First-principles data

PET-MAD-S 1.6 (machine-learned potential) predicts that SrAl4 [I4/mmm, tetragonal] ((110)-plane biaxial strain: +1.5%) has a volume per atom of 23 Å3/atom.